Zr-Mo-Cu compound Zr2MoCu (space group No. 123), (110) surface plane, 7.1 Å thick layer | r2SCAN meta-GGA | density of states within about 0.2 eV of the Fermi level 1.007 states/eV per atom
C54 TiGe2 (space group Fddd) | r2SCAN meta-GGA | density of states within about 0.2 eV of the Fermi level 0.334 states/eV per atom
AgAl (space group P4/mmm), (100) surface, 12.8 Å film | vdW-DF | density of states within about 0.2 eV of the Fermi level 0.327 states/eV per atom
tantalum vanadium tungsten silicide (TaVWSi6) (space group No. 42), (010) surface plane, 4.0 Å thick layer | HSE06 hybrid DFT | density of states within about 0.2 eV of the Fermi level 0.673 states/eV per atom